Computed values

- diamond cubic Si [Fd-3m], Au on Si's site next to interstitial Mn, charge 0, spin 2, about Cs symmetry, nucleus: Si with 4 Si at 2.33 to 2.36 Å, 4.83 Å from the atom with the most spin, mean of 2 alike: hybrid DFT (HSE06) (remark: sensitive to the k-mesh; the isotropic part lacks core polarization) A_iso(²⁹Si) -6.41 MHz, axial component b of the ²⁹Si hyperfine tensor (A∥ = a + 2b) -0.50 MHz
- 4H-SiC, pair made of a carbon-on-silicon antisite defect and a phosphorus-on-silicon substitution, 4H polytype, charge 0, spin 1/2, on the quasi-cubic site of Si and the quasi-cubic site of Si, about C1 symmetry, nucleus: Si with 4 C at 1.88 to 1.90 Å, 2.67 Å from the atom with the most spin: r2SCAN on HSE06 geometries (remark: this charge is never the stable one; the isotropic part lacks core polarization) A_iso(²⁹Si) -53.6 MHz, axial component b of the ²⁹Si hyperfine tensor (A∥ = a + 2b) -3.28 MHz